DFT results

* Cu2MgY in P63/mmc, hexagonal, under an applied pressure of 5 GPa: r2SCAN meta-GGA volumetric strain -5.660 %